Simulation summary

Formula  Symmetry  System  Method  Remark  Result
Ga1 Ir1 Li2  F-43m  -  DFT (r2SCAN)  -  near-Fermi-level density of states (DOS, window half-width ≈ 0.2 eV) 0.272 states/eV per atom; mean carrier speed at the Fermi energy 8.834 10⁵ m/s
Cd1 O1  -  (001)-oriented film, about 12 Å thick, with iron in place of the outermost cadmium  DFT (PBE)  -  near-Fermi-level density of states (DOS, window half-width ≈ 0.2 eV) 0.824 states/eV per atom; electron spin polarization in an energy window around EF -96.08 %; largest local spin magnetic moment μ_spin 3.639 μB
Ta  Im-3m  (001) surface, 5.0 Å film  DFT (PBEsol)  -  near-Fermi-level density of states (DOS, window half-width ≈ 0.2 eV) 0.773 states/eV per atom
Nb1 O4 Ti1(100) surface  Cmmm  13.2 Å thick film  DFT (r2SCAN)  -  near-Fermi-level density of states (DOS, window half-width ≈ 0.2 eV) 0.448 states/eV per atom
Zr2CO  P4/mmm  -  DFT (r2SCAN)  -  near-Fermi-level density of states (DOS, window half-width ≈ 0.2 eV) 0.346 states/eV per atom; mean carrier speed at the Fermi energy 7.784 10⁵ m/s
TiSe  Pnma  -  RPBE  doubtful: the cells may differ in a second way, such as a distortion that only some of them made, so their differences needn't come from the stated change  near-Fermi-level density of states (DOS, window half-width ≈ 0.2 eV) 0.540 states/eV per atom
Cu3 Ni2(001) surface  Immm  19.0 Å thick film  DFT (PBE)  -  near-Fermi-level density of states (DOS, window half-width ≈ 0.2 eV) 1.026 states/eV per atom; largest local spin magnetic moment μ_spin 0.387 μB
ordered Ta0.5Nb0.5C(11-20) surface  P-6m2  5.6 Å thick film  DFT (PBE)  doubtful  near-Fermi-level density of states (DOS, window half-width ≈ 0.2 eV) 0.267 states/eV per atom
ZrB2  -  (11-20) film, about 9 Å thick, with Hf for the outermost Zr  WC  -  near-Fermi-level density of states (DOS, window half-width ≈ 0.2 eV) 0.467 states/eV per atom
Al4 Ni3(001) surface  C2/m  6.2 Å thick film  RPBE  -  near-Fermi-level density of states (DOS, window half-width ≈ 0.2 eV) 0.642 states/eV per atom
N2 Nb1 Ti1  P-3m1  -  DFT (r2SCAN)  -  near-Fermi-level density of states (DOS, window half-width ≈ 0.2 eV) 0.692 states/eV per atom; mean carrier speed at the Fermi energy 3.067 10⁵ m/s
WGeSi  I4mm  (110) surface, 9.3 Å film  RPBE  -  near-Fermi-level density of states (DOS, window half-width ≈ 0.2 eV) 0.597 states/eV per atom
Ag1 Co1  P4/nmm  -  DFT (PBE)  -  near-Fermi-level density of states (DOS, window half-width ≈ 0.2 eV) 0.741 states/eV per atom; mean carrier speed at the Fermi energy 3.923 10⁵ m/s; electron spin polarization in an energy window around EF -57.36 %; largest local spin magnetic moment μ_spin 1.661 μB
FeTaN2  P-6m2  (11-20) surface, 7.4 Å film  DFT (PBE)  -  near-Fermi-level density of states (DOS, window half-width ≈ 0.2 eV) 0.557 states/eV per atom; electron spin polarization in an energy window around EF -23.58 %; largest local spin magnetic moment μ_spin 3.138 μB
Te  -  (0001)-oriented film, about 14 Å thick, with sulfur in place of the outermost tellurium  DFT (PBEsol)  -  near-Fermi-level density of states (DOS, window half-width ≈ 0.2 eV) 0.312 states/eV per atom
NiAs-type ZrTe(10-10) surface  -  12.8 Å thick film  DFT (PBEsol)  -  near-Fermi-level density of states (DOS, window half-width ≈ 0.2 eV) 0.666 states/eV per atom
Ca2 N1(11-20) surface  R-3m  5.3 Å thick film  DFT-LDA  -  near-Fermi-level density of states (DOS, window half-width ≈ 0.2 eV) 0.636 states/eV per atom
ZrTiSi2  -  (100) film, about 10 Å thick (on the ordered crystal's own axes), with Ta for the outermost Zr  DFT (PBE)  -  near-Fermi-level density of states (DOS, window half-width ≈ 0.2 eV) 0.496 states/eV per atom
VW2Si6  Immm  -  WC  -  near-Fermi-level density of states (DOS, window half-width ≈ 0.2 eV) 0.303 states/eV per atom
AgGaSeTe  Cm  (010) surface, 5.9 Å film  optB88-vdW  doubtful: the cells may differ in a second way, such as a distortion that only some of them made, so their differences needn't come from the stated change  near-Fermi-level density of states (DOS, window half-width ≈ 0.2 eV) 0.605 states/eV per atom
Ta1 W3(010) surface  Cmmm  9.0 Å thick film  vdW-DF-C09  -  near-Fermi-level density of states (DOS, window half-width ≈ 0.2 eV) 0.678 states/eV per atom
C1 O2 V2  I-4m2  -  PBE+D3(BJ)  -  near-Fermi-level density of states (DOS, window half-width ≈ 0.2 eV) 0.768 states/eV per atom; electron spin polarization in an energy window around EF 48.55 %; largest local spin magnetic moment μ_spin 0.430 μB
C1 Ge2 Si1(11-20) surface  R3m  7.1 Å thick film  PBE+D3(BJ)  -  near-Fermi-level density of states (DOS, window half-width ≈ 0.2 eV) 0.226 states/eV per atom
NiAs-type TiS(10-10) surface  -  8.5 Å thick film  DFT (PBE)  -  near-Fermi-level density of states (DOS, window half-width ≈ 0.2 eV) 1.213 states/eV per atom